Q: What does r²SCAN give for Al₁₄GaZn (space group #38)?
A: The reflectance at a wavelength of 450 nm is 92 %, the reflectance at a wavelength of 550 nm is 92 %, the reflectance at a wavelength of 633 nm is 92 % and the reflectance at a wavelength of 650 nm is 92 %.

Q: What does r²SCAN give for Rh2PdSn (space group P4/mmm)?
A: The reflectance at a wavelength of 450 nm is 55 %, the reflectance at a wavelength of 550 nm is 61 %, the reflectance at a wavelength of 633 nm is 64 % and the reflectance at a wavelength of 650 nm is 64 %.